Computed values

- rhombohedral lanthanum tungsten oxide (La6WO12) (space group R-3): HSE electronic permittivity 4.08, refractive index 2.02, birefringence 0.053, reflectance below the gap 0.114, electronic polarisability 36.9 Å³ per formula unit
- ZrSn(PO4)2 (space group C2/m): r²SCAN (remark: has imaginary modes) electronic permittivity 3.49, refractive index 1.87, birefringence 0.098, reflectance below the gap 0.092, electronic polarisability 18.2 Å³ per formula unit, highest polar longitudinal frequency 1177 cm-1